ZrTiPdIn(110) surface (space group P4mm), 6.4 Å thick / HSEsol (remark: doubtful: it includes the strain energy of another functional's geometry) / surface energy: 1.5 J/m²